Computed values

[r2SCAN meta-GGA] orthorhombic NiCu6Au5 (Cmmm, No. 65): average interband ε₂ between 800 and 2500 nm = 34
[r2SCAN meta-GGA] orthorhombic La3Zn3Ge2 (Cmcm, No. 63): average interband ε₂ between 800 and 2500 nm = 25
[r2SCAN meta-GGA] tetragonal ScTiCo (P4/nmm, No. 129): average interband ε₂ between 800 and 2500 nm = 24
[r2SCAN meta-GGA] monoclinic Hf2Ir3Zn2 (C2/m, No. 12): average interband ε₂ between 800 and 2500 nm = 23
[r2SCAN meta-GGA] La5NiSn2 (Pbam): average interband ε₂ between 800 and 2500 nm = 33
[r2SCAN meta-GGA] tetragonal HfTaMn (I4mm, No. 107): average interband ε₂ between 800 and 2500 nm = 25
[r2SCAN meta-GGA] monoclinic La2C2Bi (C2/c, No. 15): average interband ε₂ between 800 and 2500 nm = 9.0
[r2SCAN meta-GGA] rhombohedral Ba4Pd3 (R-3m, No. 166): average interband ε₂ between 800 and 2500 nm = 21